Computed values

Q: What does HISS give for Ni₅Al₃ in No. 156 (remark: doubtful: the cell isn't fully relaxed)?
A: The magnetic moment per atom is 0.27 μ_B/atom.